a free-standing (001) film of 12 cation layers cut from polar orthorhombic (Pca21) HfO2, polar axis c, bare, faces named by its polarization as cut
functional: r²SCAN+rVV10
remark: not checked against measurements; the film left that phase as it relaxed, and what it became depends on the search; the phase may yet survive in DFT; a lower form may have been missed
average bond distance in metal layer 1 counting from the positively polarised surface: 2.049 Å
average bond distance in metal layer 2 counting from the positively polarised surface: 2.101 Å
average bond distance in metal layer 3 counting from the positively polarised surface: 2.102 Å
average bond distance in metal layer 4 counting from the positively polarised surface: 2.122 Å
average bond distance in metal layer 5 counting from the positively polarised surface: 2.121 Å
average bond distance in metal layer 6 counting from the positively polarised surface: 2.122 Å

a free-standing (111) film of 8 cation layers cut from polar orthorhombic (Pca21) ZrO2, polar axis c, in-plane lattice relaxed, with areas as cut, bare
functional: r²SCAN+rVV10
remark: not checked against measurements
average bond distance in metal layer 1 counting from the positively polarised surface: 2.112 Å
average bond distance in metal layer 2 counting from the positively polarised surface: 2.135 Å
average bond distance in metal layer 3 counting from the positively polarised surface: 2.137 Å
average bond distance in metal layer 4 counting from the positively polarised surface: 2.135 Å
average bond distance in metal layer 5 counting from the positively polarised surface: 2.135 Å
average bond distance in metal layer 6 counting from the positively polarised surface: 2.134 Å